MS2 predicts that a neutral Sb vacancy in GaBAsSb (space group R3m) (28-atom cell) has a cell spin magnetic moment of 1 μB and a maximum spin magnetic moment on a single atom of 0.105 μB.
r2SCAN+D4 gives a F_i^0 center in MgSiO3 (space group C2/m) (simulation box of 30 atoms) (remark: doubtful: the moment doesn't fit the electron count, so bands are partly filled on this k-mesh) a cell spin magnetic moment of 0.500 μB and a maximum spin magnetic moment on a single atom of 0.186 μB.
PBEsol+U predicts that a N_O center in rutile TiO2 (space group P4_2/mnm) (substituted fraction x = 1/16) has a cell spin magnetic moment of 0.999 μB and a maximum spin magnetic moment on a single atom of 0.476 μB.
DFT-LDA predicts that a Ga_Sn center in SnPS3 (space group R-3) (substituted fraction x = 1/6) (remark: doubtful) has a cell spin magnetic moment of 0.250 μB and a maximum spin magnetic moment on a single atom of 0.073 μB.
revPBE gives a S_F center in Cs2NaYF6 (space group Fm-3m) (with 8.33% sulfur) a cell spin magnetic moment of 1 μB and a maximum spin magnetic moment on a single atom of 0.900 μB.
DFT-LDA predicts that a neutral Bi vacancy (site 1 of 2) in PbBi2ZrO6 (space group R3) (30-atom cell) (remark: doubtful) has a cell spin magnetic moment of 0.017 μB and a maximum spin magnetic moment on a single atom of 0.003 μB.
DFT-LDA gives a Si_Sb center (next to 6 Se) in a sheet of Sb2Se2Te (-1.6% in-plane biaxial strain, 7.14% Si doping) (remark: doubtful: the moment doesn't fit the electron count, so bands are partly filled on this k-mesh) a cell spin magnetic moment of 0.553 μB and a maximum spin magnetic moment on a single atom of 0.075 μB.
DFT (PBEsol) gives a V_Ga^0 center (site 2 of 2) in defect chalcopyrite CdGa2Te4 (space group I-4) (simulation box of 35 atoms) a cell spin magnetic moment of 1 μB and a maximum spin magnetic moment on a single atom of 0.202 μB.
DFT (PBEsol) predicts that a P_S center in defect chalcopyrite CdGa2S4 (substituted fraction x = 1/20) has a cell spin magnetic moment of 1 μB and a maximum spin magnetic moment on a single atom of 0.339 μB.
DFT (PBE) predicts that a neutral S vacancy (next to 3 Cr) in WCrS4 (space group P-6m2) (24-atom cell) (remark: doubtful: the moment doesn't fit the electron count, so bands are partly filled on this k-mesh) has a cell spin magnetic moment of 7.861 μB and a maximum spin magnetic moment on a single atom of 2.409 μB.
DFT-LDA gives a Si_Al center (site 2 of 3) in InGa2Al3N6 (space group P3m1) (substituted fraction x = 1/9) (remark: doubtful) a cell spin magnetic moment of 0.086 μB and a maximum spin magnetic moment on a single atom of 0.015 μB.
DFT (PBE) gives a neutral Ga-on-As antisite (next to 1 B) in GaBAs2 (space group R3m) (28-atom cell) a cell spin magnetic moment of 0.092 μB and a maximum spin magnetic moment on a single atom of 0.009 μB.
DFT (PBE) gives Ta substituting for Hf (site 1 of 2) in Hf2TiVO8 (space group Pm) (1 in 4) a cell spin magnetic moment of 3 μB and a maximum spin magnetic moment on a single atom of 1.328 μB.
DFT (PBE) gives a F_S center (site 2 of 3) in Mo2S3Se (space group P3m1) (substituted fraction x = 1/12) a cell spin magnetic moment of 0.994 μB and a maximum spin magnetic moment on a single atom of 0.268 μB.
PBEsol+D3(BJ) predicts that a V_P^0 center (site 1 of 2) in CdP2 (space group Pna2_1) (simulation box of 24 atoms) (remark: doubtful: the moment doesn't fit the electron count, so bands are partly filled on this k-mesh) has a cell spin magnetic moment of 0.570 μB and a maximum spin magnetic moment on a single atom of 0.158 μB.
DFT (PBEsol) predicts that a neutral Sc interstitial in La2YScO6 (space group Amm2) (30-atom cell) (remark: doubtful) has a cell spin magnetic moment of 1 μB.
DFT (PBE) predicts that a V_Ge^0 center in Ni6GeSi (space group P4/mmm) (simulation box of 32 atoms) has a cell spin magnetic moment of 3.501 μB and a maximum spin magnetic moment on a single atom of 0.179 μB.
r2SCAN+rVV10 gives a Pb_In center (site 2 of 3) in In3Al2N5 (space group R3m) (substituted fraction x = 1/12) (remark: doubtful: the moment doesn't fit the electron count, so bands are partly filled on this k-mesh) a cell spin magnetic moment of 0.778 μB and a maximum spin magnetic moment on a single atom of 0.211 μB.
DFT-LDA gives an Al_Sb^0 center (site 2 of 2) in Al5P3Sb2 (space group R3m) (simulation box of 40 atoms) (remark: doubtful) a cell spin magnetic moment of 0.000 μB.
DFT (r2SCAN) predicts that a P_Se center (site 1 of 2) in Ga4TeSe2S (space group P3m1) (substituted fraction x = 1/8) (remark: doubtful) has a cell spin magnetic moment of 0.305 μB and a maximum spin magnetic moment on a single atom of 0.033 μB.
SCAN predicts that a V_W^0 center (site 3 of 3) in W3MoS7Se (space group P3m1) (simulation box of 48 atoms) (remark: doubtful) has a cell spin magnetic moment of 0.085 μB.
DFT (PBE) predicts that a C_N center (next to 3 Ge) in Ge3Si3N8 (space group P-6) (substituted fraction x = 1/16) (remark: doubtful) has a cell spin magnetic moment of 1 μB.
optB88-vdW gives a N_O center (4-fold site) in baddeleyite-type HfO2 (with 12.5% nitrogen) a cell spin magnetic moment of 1 μB and a maximum spin magnetic moment on a single atom of 0.583 μB.
DFT (PBE) predicts that a C_N center (site 2 of 2) in beta-Si3N4 (substituted fraction x = 1/24) has a cell spin magnetic moment of 1 μB and a maximum spin magnetic moment on a single atom of 0.374 μB.
DFT (r2SCAN) gives a Ti_V center in Na3VO4 (space group I-42m) (substituted fraction x = 1/4) a cell spin magnetic moment of 1 μB and a maximum spin magnetic moment on a single atom of 0.220 μB.
optB88-vdW+U gives vanadium replacing Zr in ZrSnS4 (space group P-3m1) (substituted fraction x = 1/4) a cell spin magnetic moment of 1.002 μB and a maximum spin magnetic moment on a single atom of 1.618 μB.
DFT (PBE) gives an Al_Ge center (site 1 of 3) in SnGe3Si2N8 (space group Pm) (substituted fraction x = 1/6) (remark: doubtful: the moment doesn't fit the electron count, so bands are partly filled on this k-mesh) a cell spin magnetic moment of 0.699 μB and a maximum spin magnetic moment on a single atom of 0.098 μB.
DFT (r2SCAN) predicts that Ga substituting for Pb (next to 3 Se and 3 Te) in Pb3Se2Te (space group P-3m1) (under -1.5% of biaxial strain in the (0001) plane ({111} on the underlying cubic axes), 16.7% Ga) (remark: doubtful) has a cell spin magnetic moment of 0.463 μB and a maximum spin magnetic moment on a single atom of 0.084 μB.
DFT (PBE) predicts that a Zn_Au center in AuCrO2 (space group R-3m) (with 14.3% zinc) (remark: doubtful: the moment doesn't fit the electron count, so bands are partly filled on this k-mesh) has a cell spin magnetic moment of 20.15 μB and a maximum spin magnetic moment on a single atom of 2.805 μB.
TPSS predicts that a N_O center in cubic WO3 (with 16.7% nitrogen) has a cell spin magnetic moment of 1 μB and a maximum spin magnetic moment on a single atom of 0.603 μB.
DFT-LDA predicts that a neutral B vacancy in GaBP2 (space group R3m) (under +1.6% of biaxial strain in the (0001) plane ({111} on the underlying cubic axes), 28-atom cell) (remark: doubtful) has a cell spin magnetic moment of 0.000 μB and a maximum spin magnetic moment on a single atom of 0.000 μB.
DFT (PBE) predicts that a V_Al^0 center in AlIn3O6 (space group R3) (simulation box of 40 atoms) has a cell spin magnetic moment of 3 μB and a maximum spin magnetic moment on a single atom of 0.314 μB.